Computed values

Cu(111) (clean surface), O atom (in C4FeO4; bonded to C; one of 4 alike) of reacted Fe(CO)5 (split into C4FeO4 (on Cu) and CO (on Cu)), surface coverage 1.14 nm⁻² by PBEsol ΔSCF on r2SCAN+rVV10 geometries (remark: not checked against measurements; other products may be lower) → core-level O 1s binding-energy shift (relative to O bonded to C in gaseous Fe(CO)5, the mean over its unlike such atoms, after adding the adsorbate-free surface's work function) -3.49 eV
monoclinic HfO2(010) between TiN(001) electrodes with 3.7 more O per nm², O atom (bonded to 1 Ti at 1.77 Å and 1 Hf at 1.93 Å with an angle of 145°; 2.9 Å from the defect's centre; 1.8 Å into the monoclinic HfO2(010) from the electrode's outer plane) at Al on Hf's site (3.3 Å into the monoclinic HfO2(010) from the electrode's outer plane) in a stack by PBEsol ΔSCF on r2SCAN geometries (remark: atoms' shifts narrowly missed their lab check; one small model of the interface) → core-level O 1s binding-energy shift (relative to the same atom without the defect) -0.64 eV, initial-state part of the O 1s shift (relative to the same atom without the defect) -0.40 eV, final-state (screening) part of the O 1s shift (relative to the same atom without the defect) -0.24 eV
Si0.5Ge0.5(100)(2×1) surface with one hydrogen atom bonded to each end of every dimer, O atom (in O3Ru; bonded to Ru; one of 2 alike) of reacted RuO4 (split into O3Ru (on Ge and Si) and O (on Si)), surface coverage 0.82 nm⁻² by r2SCAN ΔSCF on r2SCAN+rVV10 geometries (remark: not checked against measurements; one random arrangement of the alloy; other products may be lower; less sure, as electrons probably drifted into a level that the hole pulls down) → core-level O 1s binding-energy shift (relative to O bonded to Ru in gaseous RuO4) -4.38 eV, final-state (screening) part of the O 1s shift (relative to O bonded to Ru in gaseous RuO4) -3.12 eV
p(2×1)-O/Mo(110) (0.5 ML, threefold hollow), O atom (bonded to C, and to Mo of the surface) of intact adsorbed tricarbonyl(2,3-dimethylbutadiene)ruthenium, surface coverage 0.89 nm⁻² by r2SCAN ΔSCF on r2SCAN+rVV10 geometries (remark: not checked against measurements; at best metastable, as a reacted form is lower) → core-level O 1s binding-energy shift (relative to O bonded to C in gaseous Ru(dmbd)(CO)3, after adding the adsorbate-free surface's work function) -3.36 eV, initial-state part of the O 1s shift (relative to O bonded to C in gaseous Ru(dmbd)(CO)3, after adding the adsorbate-free surface's work function) -0.23 eV, final-state (screening) part of the O 1s shift (relative to O bonded to C in gaseous Ru(dmbd)(CO)3, after adding the adsorbate-free surface's work function) -3.13 eV
Ga-Zn-O in the amorphous phase (Ga:Zn at. ratio 1:2), O atom (neighbours Ga at 1.95 Å (which has 4 O), Zn at 1.99 Å (4 O), Zn at 2.14 Å (4 O), Zn at 2.15 Å (3 O); 2.77 Å from the defect) at an O vacancy holding one H (charge -1; as H on metal; the missing O was bonded to 2 Ga and 2 Zn; nearest metals Ga at 1.8 Å, Zn at 2.6 Å, Zn at 2.8 Å, Zn at 3.3 Å and Zn at 3.4 Å) by HSE06 ΔSCF on r2SCAN geometries (remark: not checked against measurements; a learned potential made the glass; metals trap two of the electrons, and in HSE06 such forms are almost never as stable as charge +1; includes a lasting rearrangement of the glass; without the cell's charged background, about 0.2 eV higher per unit of positive charge) → core-level O 1s binding-energy shift (relative to its element's mean in the defect-free film) -0.19 eV
β-Ga2O3 (space group C2/m), interstitial H, charge +1, atom: O with 1 H at 1.07 Å, 3 Ga at 1.93 to 2.12 Å and 1 O at 2.46 Å, 1.1 Å from the defect by HSE06 ΔSCF on r2SCAN geometries (remark: such values missed their lab check; r2SCAN's shift here is over 25% off that measured for like bonds) → core-level O 1s binding-energy shift (relative to the same site in the perfect crystal) 2.03 eV, core-level O 1s binding-energy shift (relative to the mean over O's sites in the perfect crystal) 2.16 eV
amorphous mixed oxide of indium, gallium and zinc in the atomic proportions 1:3:6, O atom (neighbours Ga at 1.87 Å (which has 4 O), Zn at 2.07 Å (4 O), Zn at 2.07 Å (4 O), In at 2.24 Å (5 O)), melt-quench model no. 3, without defects by r2SCAN ΔSCF (remark: not checked against measurements; a learned potential made the glass) → core-level O 1s binding-energy shift (relative to its element's mean in the defect-free film) 0.11 eV
alpha-quartz SiO2 (space group P3221, trigonal), K_{i}-Ge_{Si} complex, charge +1, atom: O with 1 Si at 1.63 Å, 1 Ge at 1.75 Å and 1 K at 2.86 Å, 1.8 Å from the defect by HSE06 ΔSCF on r2SCAN geometries (remark: such values missed their lab check) → core-level O 1s binding-energy shift (relative to the perfect crystal) 0.79 eV